* rhombohedral MgZnNBr (R3m), at 1.5 GPa: LDA hole effective mass (harmonic mean over directions) 0.673 m0
* Bi2S3, sheet, -1% biaxial strain in its plane: r²SCAN (remark: doubtful) hole effective mass (harmonic mean over directions) 0.619 m0
* monoclinic PbCdS2 (Cm): r²SCAN+rVV10 hole effective mass (harmonic mean over directions) 1.018 m0
* tetragonal InGa2AlAs4 (P-4m2), -3.6% uniaxial strain along [100], other dimensions held: PW91 (remark: doubtful: the gap is so narrow that the bands may be inverted) hole effective mass (harmonic mean over directions) 0.055 m0
* HfTi3O8 (Cm): GFN1-xTB (tight binding) (remark: doubtful) hole effective mass (harmonic mean over directions) 3.271 m0
* tetragonal yttrium sesquioxide (Y2O3) (P-42_1c), +2.4% biaxial strain in the (110) plane: r²SCAN (remark: doubtful) hole effective mass (harmonic mean over directions) 2.888 m0
* Al4AsSb3 (R3m): LDA hole effective mass (harmonic mean over directions) 0.218 m0, G_H 34.06 GPa, Young's modulus (Voigt–Reuss–Hill average) 85.82 GPa, second-order elastic constant C11 110.2 GPa, second-order elastic constant C12 36.54 GPa
* Sc5AlN6 (P31m): WC hole effective mass (harmonic mean over directions) 0.370 m0